Computed values

* Si0.5Ge0.5(100)-(2×1), with one H on each dimer atom, then modified (added HCl: 0.8 per nm²), recoil ejection of GeH2 from the surface, kick along the outward normal to the group GeH2 as a whole, which has 1 Ge-Si and 1 Ge-Ge bonds to the surface and whose Ge lies 1.76 Å below the highest atom, 1.22 nm² cell at 0 K, one trajectory after a recoil of 5.417 eV: r2SCAN molecular dynamics upward displacement of the GeH2 after 13.99 fs 0.51 Å, upward displacement of the GeH2 after 31.59 fs 1.06 Å, upward displacement of the GeH2 after 51.39 fs 1.53 Å, upward displacement of the GeH2 after 82.85 fs 2 Å, upward displacement of the GeH2 after 142.75 fs 2.51 Å